Simulation summary

formula; space group; case; theory; remark; result
amorphous Cu50Ta50 with one Cu atom replaced by K; -; average over sites; r2SCAN meta-GGA; "not checked against measurements; a learned potential made the glass; some hops differ from the host atom's; only 2 sites gave a value; sites were chosen for an easy hop of the host's atom"; energy gained on bringing a Cu vacancy from far away to a neighbouring site 0.84 eV
Te-site-doped 2H-MoTe2 (P63/mmc) with an atomic ratio As/(Te + As) of 1.56% (4.1×10²⁰ cm⁻³); -; ordered uncharged dopants in a bulk layered crystal, r2SCAN+rVV10-optimized lattice of the undoped material, spin-orbit effects ignored; TASK on r²SCAN+rVV10 geometries; not checked against measurements; free-hole density normalized to the dopant density (p/N_dop) 1
ZB GaAs; -; Ga-site W (WGa), charge 0, spin 1/2, about D2d symmetry, nucleus: As with 4 Ga at 2.45 to 2.46 Å, 6.17 Å from the atom with the most spin, mean of 4 alike; HSE06 hybrid DFT; the ground state is unsure; "⁷⁵As NQCC 5.65 MHz; asymmetry of the EFG tensor 0.09; net unpaired spin inside the atomic Voronoi polyhedron 0.004 electrons; net p-electron spin within the atom's projector augmented-wave sphere 0.002 electrons"
monoclinic ZrO2; -; C–Ca complex (CO–CaZr), charge -2, at a 3-fold site of O, C1 symmetry, atom: the defect's C, with 1 O and 3 Zr as neighbours; r2SCAN meta-GGA; -; "single-atom spring constant k_max along the stiffest direction with all other atoms clamped 23.2 eV/Å²; on-site IFC (intermediate axis, other atoms fixed) 9.22 eV/Å²; self-force constant along the softest principal axis with the rest of the lattice frozen 8.80 eV/Å²"
La_Hf at the 180° domain wall on (010) in polar orthorhombic HfO2 (space group Pca2_1); -; with the tetragonal pattern reversed and the polar layers in register, which is locally Pbca, at +1% biaxial strain across the polar axis, charge -1, defect at (0, 0, 0) of the non-polar parent's cell, one defect per 53 Å² of wall, wall moving with oxygen crossing the cation plane; r²SCAN on r²SCAN+rVV10 geometries; "not checked against measurements; uncorrected for its images' field, which can attract the wall"; "energy barrier for the DW to step through the point defect, easy direction of motion 0.899 eV; energy barrier for the domain wall to step through the defect in the harder direction 0.967 eV; overall activation energy for the domain wall to cross the defect, easier direction 0.992 eV; largest overall uphill energy for the domain wall to get past the defect, harder of the two directions 1.084 eV"
diamond cubic Si; -; Al–Cr complex (Al_Si–Cr_i), global-minimum configuration found for each charge state; HSE06 hybrid DFT; -; "formation enthalpy change ΔHf of the defect (q = +1, EF = E_VBM) at -1.5% hydrostatic volumetric strain 116 meV; formation enthalpy change ΔHf of the defect (q = +1, EF = E_VBM) at +1.5% hydrostatic volumetric strain -113 meV; ΔEf at -2% biaxial strain in the (001) plane, lowest-energy defect orientation, q = +1, EF = E_VBM 200 meV; ΔEf at +2% biaxial strain in the (001) plane, lowest-energy defect orientation, q = +1, EF = E_VBM -92 meV; E_form(ε = -1%) − E_form(ε = 0), uniaxial σ ∥ [110], q = +1, EF = EV, lowest-energy orientation 78 meV; E_form(ε = +1%) − E_form(ε = 0), uniaxial σ ∥ [110], q = +1, EF = EV, lowest-energy orientation -29 meV"
gaseous Zn(NHtBu)2; -; name: bis(tert-butylamido)zinc; G0W0@ωB97X-D3(BJ)//ωB97X-D3(BJ); not checked against measurements; "binding energy of the occupied level numbered 8 from the HOMO, degenerate sets counted once 13.0 eV; binding energy of the occupied level numbered 9 from the HOMO, degenerate sets counted once 13.7 eV; binding energy of the occupied level numbered 10 from the HOMO, degenerate sets counted once 13.9 eV; binding energy of the occupied level numbered 11 from the HOMO, degenerate sets counted once 14.0 eV; binding energy of the occupied level numbered 12 from the HOMO, degenerate sets counted once 14.9 eV; binding energy of the occupied level numbered 13 from the HOMO, degenerate sets counted once 15.1 eV"
oxidation of the Si–Ge bond in the SiGe cluster model SiH2(GeH3)-GeH3 by HO2⁻ in water; -; additional explicit waters: none, etchant: 1 mol/L, oxidation mechanism: stepwise; DLPNO-CCSD(T)/CBS//B3LYP-D4 plus ωB97M-V/SMD solvation; "this method missed its lab check; another path, with a much lower barrier, may be taken instead; with so few waters the barrier may be far off; ωB97M-V's barriers for Ge and SiGe are far above those from measured etch rates"; "Gibbs free energy of activation ΔG‡ at 25 °C for the greatest climb from the reactants or any previously reached minimum 31.4 kJ/mol; base-10 logarithm of the per-bond Eyring rate in s⁻¹ at 25 °C and an etchant concentration of 1 mol L⁻¹ 7.3"
thermal ALD Co from (EtCp)2Co and H2O2 on Co(0001) substrates; -; doses: 10 Pa for 2 s then 100 Pa for 10 s, with 5 s purges; a mean-field microkinetic model on optB88-vdW//rev-vdW-DF2 (worse than guessing on published processes); "this model missed its lab check; the model has no sink for the precursor's carbon, so any that stays limits growth; no sign that the precursor is stable; saturation is unsure, as dense layers rebuild the surface"; upper temperature limit of the ALD window (scanned from 50 to 400 °C) 400 °C
shorted MIM capacitor with a wurtzite AlN(0001) dielectric and Pt(111) electrodes; -; 8 cation planes thick, fcc Pt strained to fit the film, abrupt single-domain model, with 1/3 N removed and 1/3 O added for each outermost cation at its top interface, polarized toward the top interface; r²SCAN+rVV10; "not checked against measurements; an electrode reconstructed; an electrode reconstructed in the reference capacitor"; top-contact Schottky barrier for electrons minus that of the stoichiometric contact -0.80 eV
the aqueous cleavage of the Si-N bond of SiF3-N(SiH3)2 (a cluster model of silicon nitride) by OH⁻; -; 2 further explicit waters, etchant at 1 mol/L, associative path; PBE0-D3(BJ)/SMD//B3LYP-D4; "this method missed its lab check; ωB97M-V's Si-N barriers are far below those from measured etch rates"; "Gibbs free energy of activation ΔG‡ at 25 °C for the greatest climb from the reactants or any previously reached minimum 70.9 kJ/mol; base-10 logarithm of the per-bond Eyring rate in s⁻¹ at 25 °C and an etchant concentration of 1 mol L⁻¹ 0.4"
surface reaction CH3CH* → CH3C* + H* over η2-CuAl(001) (Al/Cu termination, b < c < a setting); -; -; harmonic transition-state theory on RPBE//rev-vdW-DF2; -; "log10 of the forward rate constant in s⁻¹ at 200 °C -4.4; log10 of the forward rate constant in s⁻¹ at 300 °C -1.3; log10 of the forward rate constant in s⁻¹ at 400 °C 0.9; log10 of the site-normalized backward rate constant in s⁻¹ at unit coverages, 300 °C 2.4"
Ir(100) surface carrying 3.4 adsorbed nitrogen atoms per nm², with no termination before adsorption; -; reaction N(g) → N(surface), 1.18 nm² supercell; rev-vdW-DF2//r²SCAN+rVV10; "r2SCAN+rVV10 missed its lab check; a rebuilt layer, which a real surface needn't reach"; avg. reaction energy, zero to current coverage -5.44 eV
HfO2/SiO2 on Si0.75Ge0.25(001) strained to Si; -; "O atom (bonded to 3 Si at 1.78 to 1.90 Å; 2.3 Å from the defect's centre; 1.8 Å into the amorphous SiO2 from the Si0.75Ge0.25/SiO2 interface at the channel's upper face) at a Si dangling bond (backed by one Ge, one O and one Si) with added O (charge +1; 0.2 Å into the Si0.75Ge0.25 from the Si0.75Ge0.25/SiO2 interface at the channel's upper face) in a stack"; PBEsol ΔSCF on HSE06 geometries; "atoms' shifts narrowly missed their lab check; one small model of the interface; the alloy is an ordered stand-in; the defect has rebonded away from its first site"; "O 1s BE shift vs. the same atom without the defect 1.56 eV; initial-state part of the defect-induced O 1s BE shift (same atom, with vs. without the defect) 2.36 eV; O 1s ΔBE, final-state part (with defect minus without, same atom) -0.80 eV"
dissociation of adsorbed CH3NHCH2CH2N(CH3)CH3 into CH3N(CH3)CH2CH2NCH3* and H* on Al-terminated Ni2Al3(10-11); -; -; optB88-vdW//rev-vdW-DF2; the same calculation in rev-vdW-DF2 missed its lab check; "transition-state energy relative to the adsorbed reactant 0.65 eV; transition-state energy referenced to the vapour-phase reactant -1.30 eV"
RhSi; No. 62; Si-site Pt (PtSi), rich limits from the elemental reference phases or the onset of spontaneous vacancy formation, neglecting secondary compound phases; optB86b-vdW on r²SCAN geometries; not checked against measurements; "heat of solution of bulk platinum at the Rh-rich limit 1.33 eV; heat of solution of bulk platinum at the Si-rich limit 2.90 eV"
beta-Si3N4 (0001) surface, 6.0 NH2/nm² + 6.0 NH/nm²; -; "reaction N-HfCl3* + NH3 + NH3 → N-HfCl2(NH2)* + NH3·HCl (co-reactant's ligand exchange; following N-H* + HfCl4 → N-HfCl3* + HCl; the grafted Hf is bonded to one N and three NH2 of the surface), 1.50 nm² supercell"; ωB97M-V//r²SCAN+rVV10; r2SCAN+rVV10 missed its lab check on barriers; "ΔE‡ (largest minimum-to-saddle-point energy rise) 0.66 eV; ETS relative to separated reactants -0.24 eV"
third intermediate in the aqueous cleavage of the Si-Si bond of Si(SiH3)2F-SiH3 (a cluster model of silicon) by NH2O⁻; -; "3 further explicit waters, etchant at 1 mol/L, associative path; at this point: with the bond broken and a new group on the center"; ωB97M-V/SMD//B3LYP-D4; -; "IAO partial charge of the central Si 1.12 e; IAO atomic charge on the departing Si atom -0.28 e"
Si0.5Ge0.5(100)-(2×1) precovered with 1 ML H (one per dimer atom), after adsorptive uptake of 19.6 O/nm²; -; removal of one surface atom as SiO(g), 1.23 nm² supercell; RPBE//r²SCAN+rVV10; "not checked against measurements; a rebuilt layer, which a real surface needn't reach; an upper bound; one random arrangement of the alloy"; removal energy of the most easily removed site found, with surface species providing any ligands 3.83 eV
second TS of Si-N bond scission by the HF2⁻ ion in aqueous solution (Si(OH)3-NHSiH3 cluster model of silicon nitride); -; "4 further explicit waters, etchant at 1 mol/L, associative path; at this point: H transfer"; B3LYP-D4/C-PCM; -; "r(Si–N_leaving) 1.813 Å; modulus of the imaginary frequency ωi 989 1/cm"
a-Al2O3-coated a-InGaZnO4; -; "O vacancy with added S (charge +2; 0.7 Å into the amorphous InGaZnO4 from the interface; nearest its centre are S at 0.0 Å, O at 1.7 Å and In at 2.4 Å) in a stack"; PBEsol on HSE06 geometries; "atoms' shifts narrowly missed their lab check; one small model of the interface; includes a wider rearrangement of the stack; atoms move off their sites"; "defect-induced initial-state Al 2p core-level shift for one atom 2.9 Å from the defect center 0.51 eV; initial-state contribution to the defect-induced O 1s binding-energy shift ΔEB of an individual atom 3.1 Å from the defect center (algebraically lower of 2 distinct shifts at that distance) -0.10 eV; defect-induced ΔEB(O 1s) (initial state, one atom 3.1 Å from the defect center, higher of 2 distinct values there) 0.36 eV; initial-state contribution to the defect-induced O 1s binding-energy shift ΔEB of an individual atom 3.2 Å from the defect center (algebraically lower of 2 distinct shifts at that distance) -0.32 eV; defect-induced ΔEB(O 1s) (initial state, one atom 3.2 Å from the defect center, higher of 2 distinct values there) 0.43 eV; defect-induced initial-state In 3d core-level shift for one atom 3.3 Å from the defect center 0.13 eV"
normal spinel Al2MgO4; -; Al-site vanadium; HSE06 hybrid DFT; this method missed its lab check on levels; PL FWHM (300 K, electron capture, initial charge +1) 0.81 eV
amorphous oxide with a metal composition of In:Ga:Zn = 1:3:2; -; "O atom (bonded to 3 Ga; 3.63 Å from the defect) at interstitial H (charge -1; as a hydroxyl; nearest metals Ga at 2.4 Å, Zn at 2.5 Å, In at 2.6 Å, Zn at 2.8 Å and Zn at 2.8 Å)"; r2SCAN meta-GGA; "such values missed their lab check; a learned potential made the glass; metals trap two of the electrons, and in HSE06 such forms are almost never as stable as charge +1"; "C_Q (e²qQ/h) of ¹⁷O 4.57 MHz; asymmetry ηQ of the quadrupole coupling tensor 0.85"
AlIr; No. 221; freestanding 5.08-nm-thick (110)-oriented thin film, 24-monolayer film, J ∥ [1-10], 300 K; PBEsol on rescaled r²SCAN geometries; not checked against measurements; "conductance per unit width in the ballistic limit 17.5 G₀/nm; ballistic Landauer conductance per cross-sectional area G/A 0.267 ×10¹⁵ S/m²; specific ballistic conductance (G/A) divided by its bulk value 0.832; (σ/τ)/(σ/τ)_bulk at equal constant τ 0.641"